Calculated properties

When the H<sub>i</sub>-N<sub>i</sub> associate in baddeleyite-type HfO<sub>2</sub> (charge -1, spin 1/2, about C1 symmetry, nucleus: O with 1 N at 2.06 Å, 3 Hf at 2.09 to 2.15 Å and 1 H at 2.26 Å, 2.06 Å from the atom with the most spin) is calculated with r2SCAN on HSE06 geometries (remark: this charge is never the stable one), the ¹⁷O nuclear quadrupole coupling e²Qq/h is -2.90 MHz and the net unpaired spin inside the atomic Voronoi polyhedron is 0.328 electrons.
We ran r2SCAN on HSE06 geometries on the Ir<sub>Si</sub> defect in alpha-quartz SiO<sub>2</sub> [P3<sub>2</sub>21, no. 154] (charge 0, spin 3/2, about C1 symmetry, nucleus: O with 1 Si at 1.61 Å and 1 Ir at 1.84 Å, 1.84 Å from the atom with the most spin) and found that its ¹⁷O nuclear quadrupole coupling e²Qq/h is -4.83 MHz and its net unpaired spin inside the atomic Voronoi polyhedron is 0.279 electrons.